Formula, Space group, Method, Result
Ir₆PtRh, No. 123, r²SCAN, states at Fermi level with spin-orbit coupling 1.07 per eV per atom; cohesive energy with spin-orbit coupling 6.06 eV/atom
AuCu₄, No. 12, r²SCAN, states at Fermi level with spin-orbit coupling 0.27 per eV per atom